anti-ReO3-type Na$_{3}$N | vdW-DF-cx | density of states within about 0.4 eV of the Fermi energy 0.688 states/eV per atom
Zn2In3 [P63/mmc] | r2SCAN meta-GGA | density of states within about 0.4 eV of the Fermi energy 0.350 states/eV per atom
tetragonal Sr$_{2}$Cu$_{2}$CoO$_{2}$Se$_{2}$ [No. 139], (100) face, 3.9-Å-thick slab | HSE06 hybrid DFT | density of states within about 0.2 eV of the Fermi energy 0.185 states/eV per atom | spin polarization around the Fermi energy -53.10 % | highest spin magnetic moment among all atomic sites 2.425 Bohr magnetons
tetragonal NbIn [No. 139] | DFT (PBEsol) | density of states within about 0.4 eV of the Fermi energy 0.628 states/eV per atom
cubic V$_{3}$Mn [No. 225] | BLYP (remark: doubtful: it includes the strain energy of another functional's geometry) | E$_{f}$ -0.12 eV per atom
monoclinic LaTi$_{3}$O$_{7}$ [No. 11] | r2SCAN meta-GGA (remark: doubtful: the average over energy may be far from the value at the Fermi level itself, and can even change the other way) | density of states within about 0.4 eV of the Fermi energy 0.268 states/eV per atom
rhombohedral ordered GaP$_{0.375}$As$_{0.625}$ [No. 160], V$_{As}^{×}$ center (site 1 of 5), calculated in a cell of 48 atoms | r²SCAN+D3(BJ) (remark: doubtful) | M$_{tot}$ per cell 1 Bohr magnetons | highest spin magnetic moment among all atomic sites 0.117 Bohr magnetons
V4FeCo3Pt2Ni6 [C2] | DFT (PBEsol) | density of states within about 0.4 eV of the Fermi energy 1.106 states/eV per atom | spin polarization around the Fermi energy -28.93 % | highest spin magnetic moment among all atomic sites 2.764 Bohr magnetons | mixing energy relative to V$_{2}$Fe$_{2}$PtNi$_{3}$ and V$_{2}$Co$_{2}$PtNi$_{3}$ in the I4mm structure -6.387 meV atom⁻¹
rhombohedral Ni$_{4}$Ga$_{3}$Ge [No. 146], N$_{i}^{×}$ center, calculated in a cell of 32 atoms | DFT-LDA | density of states within about 0.4 eV of the Fermi energy 0.336 states/eV per atom
IrPt8 [I4/mmm] | r²SCAN+SOC | density of states within about 0.2 eV of the Fermi energy 1.581 states/eV per atom
tetragonal CaZn$_{2}$Al$_{2}$ [No. 139] | r2SCAN meta-GGA | cell volume per atom 19.0 Å³ per atom
K2MnI5 [I4mm] | r²SCAN+rVV10 | cell volume per atom 41.5 Å³ per atom
orthorhombic LaNiO$_{3}$ [No. 74], V$_{La}^{×}$ center, calculated in a cell of 40 atoms | PBEsol+DMFT | long-time d-shell moment in the paramagnet (maximum over sites) 0.391 Bohr magnetons | maximum short-time (τ = 0) d-shell moment 1.299 Bohr magnetons
WMoSSe3 [R3m] | rVV10 | computed maximum bandgap in the neighbourhood of the Fermi energy 0.615 eV | computed HOMO-LUMO gap 0.615 eV
cubic PdIn [No. 221], W$_{In}$ center, substituted fraction x = 1/16 | DFT (PBEsol) | substitution energy E$_{sub}$ 3.03 eV
LaLuW3O12 [Cc] | BEEF-vdW | reciprocal of the direction-averaged inverse hole effective mass 5.300 m_e | median energy of optical transitions 7.805 eV
monoclinic ScCrW$_{4}$ [No. 8] | r2SCAN meta-GGA | density of states within about 0.4 eV of the Fermi energy 0.712 states/eV per atom | mixing energy relative to ScCr$_{5}$ and ScW$_{5}$ in the C2/m structure 0.796 meV atom⁻¹
monoclinic ordered Mg$_{0.25}$Cd$_{0.5}$Zn$_{0.25}$Te$_{0.25}$S$_{0.75}$ [No. 8] | PET-OMAD-S (machine-learned potential) | transverse wave speed c$_{T}$ in a polycrystalline solid 2.014 km s⁻¹ | Debye temperature from elastic constants 231.1 K
monoclinic Zr$_{3}$Se$_{4}$ [No. 12], (110) face, 10.4-Å-thick slab | vdW-DF3-opt2 | density of states within about 0.2 eV of the Fermi energy 0.623 states/eV per atom
rhombohedral LiNbO$_{2}$ [No. 160], (11$\bar{2}$0) face, 5.8-Å-thick slab | DFT (PBEsol) | surface formation energy 2.42 J/m²
hexagonal Y$_{2}$Ni$_{2}$Te [No. 187] | SevenNet-0 (machine-learned potential) (remark: without LO-TO splitting) | maximum zone-center phonon frequency (no LO-TO splitting) 177 cm^-1
tetragonal Ti$_{2}$SiAs$_{3}$ [No. 115], Ta$_{Ti}$ center, substituted fraction x = 1/8 | optB86b-vdW | density of states within about 0.4 eV of the Fermi energy 0.339 states/eV per atom
monoclinic PdZrMoSe$_{6}$ [No. 8] | r2SCAN meta-GGA | density of states within about 0.2 eV of the Fermi energy 0.230 states/eV per atom
hexagonal Sc$_{3}$RuCo$_{2}$Sn$_{3}$ [No. 189], (10$\bar{1}$0) face, 6.4-Å-thick slab | DFT (PBEsol) | net spin moment 0.00 μB/atom